First-principles data

Compound; Case; Method; Remark; Result
amorphous HfO2 with 6.7 OH per nm²; reaction Ti(NMe2)4 → Ti(NMe2)3* + NMe2* (Ti(NMe2)4 = tetrakis(dimethylamido)titanium), 1.19 nm² cell; r²SCAN+rVV10; "this method missed its lab check on barriers; a lower path may exist; one patch of a glass that a learned potential made"; transition-state energy (relative to the separated reactants) -0.65 eV
Co:Hf₀.₅Zr₀.₅O₂ in the antipolar Pbca phase, 9.38 cation% Co, with compensating V_O on 4.69% of O sites; stress-free, one quasi-random Zr15Hf14Co3O61 cell; HSE06 on r²SCAN+rVV10 geometries; not checked against measurements; "highest filled level relative to the polar Pca21 phase's (aligned at the anions) -0.16 eV; lowest empty level relative to the polar Pca21 phase's (aligned at the anions) 0.32 eV"
CsCl-type RuSi(110) + 15.6 O/nm² (random deposition, annealed); mean of 2 samples, 96 Å² surface cell; PBEsol + Boltzmann transport; "the same calculation in r2SCAN missed its lab check on pure metals; a wider cell would probably scatter more"; "diffuseness 1 - p of electron scattering (share of drift momentum lost, 0 if specular) 0.651; added resistivity times thickness per surface of a thick film (averaged over current directions) 20.20 μΩ cm nm; added resistivity times thickness per surface of a thick film (current along [001]) 18.18 μΩ cm nm; added resistivity times thickness per surface of a thick film (current along [1-10]) 22.21 μΩ cm nm"
In3 cluster on Mo(110); unreacted with the surface; r²SCAN+rVV10; this method missed its lab check; energy of the heaped or upright form less the flat-lying form 1.41 eV
near-interfacial H_i defect in an a-HfO₂/a-InGaZnO₄ stack; 1.0 Å into the amorphous InGaZnO4 from interface 2, bonded to 1 O at charge +1, bonded to 1 Hf + 2 Zn at charge -1; HISS; "one site in one model; shallow levels aren't counted"; stable charge across the gap of amorphous InGaZnO4 1 e
hydroxylated α-Al₂O₃ (0001) facet with bridge-bonded OH at a surface concentration of 15.3/nm²; "F atom (bonded to Sn; one of 2 alike) of intact adsorbed SnF4, coverage 0.73 per nm²"; r²SCAN+rVV10; "at best metastable, as a reacted form is lower; a bond of the surface opens"; "bond length F-Sn 1.91 Å; height above the adsorbate-free surface's top heavy atom 3.6 Å"
perovskite BaTiO3 with 1 Ba vacancy and 1 O vacancy in 8 formula units; lowest arrangement found, stress-free, space group Cm, pseudocubic axes a ≤ b ≤ c; GGA-PBEsol; "the same calculation in r2SCAN+rVV10 missed its lab check; the cell is polar, so this may be a frozen ferroelectric's response"; "soft-mode frequency along a 152 cm-1; soft-mode frequency along b 152 cm-1; soft-mode frequency along c 150 cm-1; soft-mode share of the ionic permittivity along a 0.15; soft-mode share of the ionic permittivity along b 0.15; soft-mode share of the ionic permittivity along c 0.14"
adsorption structure of NbCl₅ on bare, non-hydroxylated m-ZrO₂(1̄11); coverage 0.75 per nm², intact; HSE06-D3//r²SCAN+rVV10; not checked against measurements; adsorption energy (negative if bound) -3.71 eV